First-principles data

A15 Ta<sub>3</sub>Sn, hafnium at the tantalum position, Hf doping level: 16.7%; DFT-PBE (remark: doubtful: the average over energy may be far from the value at the Fermi level itself, and can even change the other way); electronic DOS in a window of about ±0.4 eV centered on the Fermi energy: 1.057 states/eV per atom
Ba<sub>5</sub>Si<sub>3</sub> (P4/ncc); vdW-DF-C09; electronic DOS in a window of about ±0.4 eV centered on the Fermi energy: 0.591 states/eV per atom
Al3In9S14 (Pm); DFT-r2SCAN; electronic DOS in a window of about ±0.4 eV centered on the Fermi energy: 0.155 states/eV per atom
Ta3In5 (Im-3m); PW91; electronic DOS in a window of about ±0.4 eV centered on the Fermi energy: 0.840 states/eV per atom
Ta<sub>2</sub>AgAl<sub>5</sub> (P4/mmm); revPBE; electronic DOS in a window of about ±0.4 eV centered on the Fermi energy: 0.518 states/eV per atom
LiFeAs (lithium iron arsenide) (P4/nmm); DFT-PBEsol; electronic DOS in a window of about ±0.4 eV centered on the Fermi energy: 0.619 states/eV per atom; electron spin polarization in an energy window around E<sub>F</sub>: -27.45 %; largest on-site spin moment: 0.381 μB
D0c Pt<sub>3</sub>Al, neutral platinum antisite on the aluminum site, 32-atom supercell; DFT-r2SCAN; electronic DOS in a window of about ±0.4 eV centered on the Fermi energy: 0.702 states/eV per atom
WAu (Pm-3m); WC; electronic DOS in a window of about ±0.4 eV centered on the Fermi energy: 1.210 states/eV per atom
TaMoS2Se2 (P-6m2); DFT-PBE; electronic DOS in a window of about ±0.4 eV centered on the Fermi energy: 0.366 states/eV per atom
Fe3Co2Ni (P4/mmm), Cu substituting for Fe (8-fold site), under -3% of biaxial strain in the (001) plane, 16.7% Cu; DFT-PBE; electronic DOS in a window of about ±0.4 eV centered on the Fermi energy: 0.944 states/eV per atom; electron spin polarization in an energy window around E<sub>F</sub>: -62.33 %; cell spin magnetic moment: 21.55 μB; largest on-site spin moment: 2.760 μB
ZnAl<sub>6</sub> (R-3m); DFT (LDA); electronic DOS in a window of about ±0.4 eV centered on the Fermi energy: 0.376 states/eV per atom
HfZrN2 (P-6m2), neutral Hf vacancy, 36-atom cell; DFT-PBEsol; electronic DOS in a window of about ±0.4 eV centered on the Fermi energy: 0.269 states/eV per atom